Task: estimate the PBE+D3(BJ) result for tetragonal Li3PS4 (lithium tetrathiophosphate) (space group I-42m).
Answer: hole eff. mass (directional harmonic avg.) 1.429 m0

Task: estimate the SCAN result for rhombohedral YIn2AlO6 (yttrium indium aluminum oxide) (space group R3) (+0.8% uniaxial strain along [0001]).
Answer: hole eff. mass (directional harmonic avg.) 2.297 m0, strain-induced change in total energy 0.369 meV atom⁻¹ and uniaxial stress (tension positive) 1.520 GPa

Q: What does PBE give for rhombohedral VTaLiNaO6 (space group R3) (+2.4% biaxial strain in the (11-20) plane, other dimensions held)?
A: The hole eff. mass (directional harmonic avg.) is 2.409 m0.

Q: What does PBE give for rhombohedral Al4P2AsSb (space group R3m)?
A: The hole eff. mass (directional harmonic avg.) is 0.271 m0, the G_H is 39.17 GPa, the VRH-averaged elastic modulus E is 98.44 GPa, the C11 is 125.8 GPa and the C12 is 40.43 GPa.

Task: estimate the revPBE+D3(BJ) result for Na2CO3 (space group C2/m) (+3.6% biaxial strain in the (100) plane).
Answer: hole eff. mass (directional harmonic avg.) 3.040 m0, strain-induced change in total energy 9.246 meV atom⁻¹ and average of the two in-plane principal stresses (tension taken as positive) 3.372 GPa

Task: estimate the PBE result for tetragonal CdLi2SiTe4 (space group I-4) (+2.25% shear strain between [100] and [001]).
Answer: hole eff. mass (directional harmonic avg.) 0.432 m0, strain-induced change in total energy 0.782 meV atom⁻¹ and stress in shear 0.350 GPa

Q: What does r²SCAN+rVV10 give for anti-Ruddlesden-Popper Sr4Sb2O?
A: The hole eff. mass (directional harmonic avg.) is 0.312 m0.

Q: What does PBE give for Na2TaNbO6 (space group P4/m) (+1% biaxial strain in the (001) plane) (remark: doubtful)?
A: The hole eff. mass (directional harmonic avg.) is 1.712 m0.

Task: estimate the r2SCAN result for GeSi3O8 (space group C2) (+2.4% biaxial strain in the (001) plane, other dimensions held).
Answer: hole eff. mass (directional harmonic avg.) 2.321 m0

Task: estimate the PBE result for triclinic HfZr3O8 (hafnium zirconium oxide) (space group P1) (remark: doubtful).
Answer: hole eff. mass (directional harmonic avg.) 2.691 m0

Q: What does PBE+D4 give for trigonal AlGaP2 (aluminum gallium phosphide) (space group P3m1) (-1% biaxial strain in the (0001) plane)?
A: The hole eff. mass (directional harmonic avg.) is 0.315 m0.

Task: estimate the TPSS result for cubic Mg2HfTiO6 (magnesium hafnium titanium oxide) (space group Fm-3m) (remark: doubtful).
Answer: hole eff. mass (directional harmonic avg.) 1.493 m0

Q: What does rev-vdW-DF2 give for orthorhombic MgPbZnS3 (magnesium lead zinc sulfide) (space group Imm2)?
A: The hole eff. mass (directional harmonic avg.) is 0.333 m0.

Q: What does r2SCAN give for orthorhombic HfSiO4 (hafnium(IV) silicate) (space group Cmmm) (at 6 GPa)?
A: The hole eff. mass (directional harmonic avg.) is 1.621 m0.

Q: What does PBEsol give for Y2In3N5 (space group R-3m) (remark: doubtful)?
A: The hole eff. mass (directional harmonic avg.) is 0.733 m0.

Q: What does r2SCAN give for a sheet of Hf3Zr2S10 (+1.5% uniaxial strain along a shortest lattice vector, other dimensions held)?
A: The hole eff. mass (directional harmonic avg.) is 0.280 m0, the strain-induced change in total energy is 2.144 meV atom⁻¹ and the σ_2D (uniaxial, tensile positive) is 1.244 N/m.